First-principles data

Within GGA-PBE, tetragonal Y2TaNbO8 in P-4m2 (superlattice with 1/1 periodicity) is found to have a mean atomic volume of 15.0 Å³/atom. Within PET-OMAD-S (machine-learned potential), rhombohedral MoWO6 in R-3m (superlattice with 2/2 periodicity) is found to have a mean atomic volume of 13.7 Å³/atom.